Computed values

crystal	space group	system	functional	remark	result
2H-WSe2	-	sodium interstitial, Δμ_i = 0 for all elements, relative to the elemental phases	HSE06	a lower state may be missing; not checked against measurements	formation energy with Fermi level in mid gap 0.24 eV; most stable charge with Fermi level in mid gap 1 e; formation energy with Fermi level at valence band top (charge +1) -0.52 eV
the aqueous equilibrium [Ge(OH)5]⁻ + H3PO4 ⇌ [Ge(HPO4)(OH)3]⁻ + 2 H2O	-	ligand, in any protonation state: phosphate	PBE0-D3(BJ)/SMD//B3LYP-D4 with 12 explicit outer waters	not checked against measurements, and ωB97M-V/SMD's mean absolute error on binding constants is 1.8 log units	log10 of the equilibrium constant at 25 °C 4.6
the (43-71) twin boundary in hcp Ru	-	-	r2SCAN	not checked against measurements	work of separation to the crystal's plain, relaxed faces 5.32 J/m²; work of cleaving the perfect crystal on the boundary's planes 7.14 J/m²
a-InGaZnO4 obtained at a quenching rate of 3 K ps⁻¹	-	O atom (bonded to 3 In and 1 Zn at 2.02 to 2.35 Å), pristine, quenched model 1	r2SCAN	such values missed their lab check; a learned potential made the glass	quadrupole coupling C_Q of ¹⁷O -1.88 MHz; field-gradient asymmetry η 0.18
CHCHCCHCHC adsorbed on Co(0001)	-	-	r²SCAN+rVV10//rev-vdW-DF2	the same calculation in rev-vdW-DF2 missed its lab check; its magnetic state may differ from rev-vdW-DF2's	formation energy (against CH4(g) and H2(g)) 7.75 eV
the reaction CH3CN* → CH2CN* + H* on N/Ti-terminated TiN(100)	-	-	harmonic transition-state theory on rev-vdW-DF2	this method missed its lab check on barriers	log10 of the forward rate constant in s⁻¹ (200 °C) 1.9; log10 of the forward rate constant in s⁻¹ (300 °C) 3.6; log10 of the forward rate constant in s⁻¹ (400 °C) 4.9; log10 of the backward rate constant in s⁻¹ (300 °C, per site at unit coverages) 4.6; log10 of the reaction probability per collision from the gas (300 °C) -6.1
Ir	Fm-3m	in tension along [111], other stresses relaxed	PBEsol	the same calculation in r2SCAN missed its lab check; in r2SCAN an instability sets in before the peak	ideal tensile strength (first peak of the true stress) 52.1 GPa
tetragonal (P42/nmc) HfO2 with Al on 6.25% of the cation sites, Ce on 3.12% of the cation sites and compensating vacancies on 1.56% of the O sites	-	stress-free, one quasi-random Hf29Al2CeO63 cell	HSE06 on r²SCAN+rVV10 geometries	not checked against measurements; the tetragonal cell is distorted, and is tetragonal only on average	calculated band gap (counting any defect levels) 4.00 eV
the Σ29 (730)[001] symmetric tilt grain boundary in fcc Al	-	-	r2SCAN	-	shortest Al-Al distance 2.50 Å
amorphous ternary oxide containing indium and zinc in a mole ratio of 2 to 1	-	O atom (bonded to 1 In and 3 Zn at 1.94 to 2.25 Å), pristine, quenched model 2	LAK on r²SCAN geometries	such values missed their lab check; a learned potential made the glass	quadrupole coupling C_Q of ¹⁷O 1.78 MHz
α-As2Se3	-	selenium-site bromine, 4e Wyckoff site, 2 As neighbours, mean distance 2.43 Å	r²SCAN+rVV10	-	distance from the Br atom to its nearest neighbour, As (charge +1) 2.44 Å; displacement of the Br atom from the lattice site (charge +1) 0.12 Å; distance from the Br atom to its nearest neighbour, As (charge 0) 2.49 Å; displacement of the Br atom from the lattice site (charge 0) 0.39 Å; distance from the Br atom to its nearest neighbour, As (charge -1) 2.87 Å; displacement of the Br atom from the lattice site (charge -1) 1.04 Å
SiCl3F adsorbate on PtSi(011) with Si termination, indexed with axes b < a < c	-	-	RPBE//rev-vdW-DF2	the same calculation in rev-vdW-DF2 missed its lab check	adsorption energy (negative if bound) 0.23 eV; formation energy (against HF(g), SiH4(g), HCl(g) and H2(g)) -2.98 eV
gaseous BF2(OH)	-	name: difluoro(hydroxy)borane	ωB97X-D3(BJ)	-	zero-point energy 0.673 eV; lowest harmonic wavenumber 443 cm-1; highest harmonic wavenumber 3899 cm-1
amorphous ternary oxide containing gallium and zinc in a mole ratio of 5 to 1	-	Ga atom (with a share of the trapped electrons; neighbours O at 1.90, 1.91 and 2.09 Å; nearest metal Ga at 2.54 Å; 1.79 Å from the defect) at an O vacancy holding one H (charge -1; as H on metal; the missing O was bonded to 2 Ga and 1 Zn; nearest metals Ga at 1.2 Å, Ga at 1.8 Å, Zn at 2.5 Å, Ga at 3.3 Å and Ga at 3.3 Å)	r2SCAN	a learned potential made the glass; metals trap two of the electrons, and in HSE06 such forms are almost never as stable as charge +1	gain of s electrons in the atom's sphere (relative to the same atom without the defect) 0.16
rhombohedral YOF	R-3m	interstitial P, in the growth that favours it most, with chemical potentials relative to the elements of 0 eV for P	r²SCAN with HSE06 band edges	a lower state may be missing; an unsure finite-size correction; not checked against measurements	formation energy with Fermi level at valence band top (charge +3) -4.93 eV; formation energy with Fermi level in mid gap 5.03 eV
tetragonal P42/nmc HfO2 with Sn substituting 6.25% of the cations	-	epitaxial constraint: polar phase (001), biaxial strain -2%, orientation of lowest energy for this phase, 1 SQS, Hf30Sn2O64	PBEsol	the same calculation in r2SCAN+rVV10 missed its lab check; the tetragonal cell is distorted, and is tetragonal only on average	mean static permittivity (at fixed strain) 31.3; static permittivity normal to the film (at fixed strain, with its fourfold axis along the film's normal) 18.0; lowest principal static permittivity (at fixed strain) 18.0; middle principal static permittivity (at fixed strain) 33.6; highest principal static permittivity (at fixed strain) 42.4